Computed values

WGeSi (space group Cmcm) | LDA (remark: doubtful) | DOS within ~0.2 eV of EF 0.153 states/eV per atom
PtNi₃Al₄ intermetallic (space group Pm), [010] axis strained by +3%, remaining dimensions unchanged | PBE | DOS within ~0.2 eV of EF 0.374 states/eV per atom | strain energy 9.210 meV per atom | σ_uniaxial (tensile > 0) 7.341 GPa
S₂SeSn₂Te (space group P3m1), biaxial ε∥ = +1%, (0001) plane | PBE+D3(BJ) | DOS within ~0.2 eV of EF 0.232 states/eV per atom | strain energy 1.500 meV per atom | mean in-plane stress σ∥ (positive = tensile) 1.020 GPa
AuSn₄ intermetallic (space group Ccce), lattice parameters set to PdSn₄ values | PBE | DOS within ~0.2 eV of EF 0.419 states/eV per atom
NaCl-type AgF | PBEsol (remark: doubtful) | DOS within ~0.2 eV of EF 0.219 states/eV per atom
In (space group Im-3m) | PBEsol | DOS within ~0.2 eV of EF 0.465 states/eV per atom | ⟨vF⟩ 14.96 10⁵ m/s | single-crystal elastic constant C11 43.08 GPa | single-crystal elastic constant C12 44.64 GPa | single-crystal elastic constant C44 11.63 GPa
SnCuO2 (space group P4mm) | rVV10 (remark: doubtful) | DOS within ~0.2 eV of EF 0.359 states/eV per atom
ThAu2Ge2 (space group P4/nmm) | r2SCAN+SOC (remark: doubtful) | DOS within ~0.2 eV of EF 0.278 states/eV per atom